[r²SCAN] substitutional B on the Si site at the Ti(0001)/4H-SiC(0001) interface, at a coverage of 3.05 × 10¹⁴ atoms cm⁻² (remark: the cell has a built-in field; a lone dopant may differ; an idealized interface; this method failed its lab check on Si and Ge): n-type Schottky barrier ΦBn = 1.01 eV, φB,p = 1.59 eV
[r2SCAN+rVV10 with HSE06 band edges] trigonal PtSe₂(0001) on tetragonal AgInTe₂(001) (remark: this method failed a lab check: a barrier's change between two metals on one substrate): φBn = -0.14 eV, φBp = 0.93 eV
[r2SCAN+rVV10 with HSE06 band edges] Im-3m Fe(100) on I-4 ZnAl2Se4(100) (remark: this method failed a lab check: a barrier's change between two metals on one substrate): φBn = 1.65 eV, φBp = 1.57 eV
[r2SCAN with HSE06 band edges] ZrZn₂ on top of SiGe(001) (remark: this method failed its lab check): φBn = 0.34 eV, φBp = 0.69 eV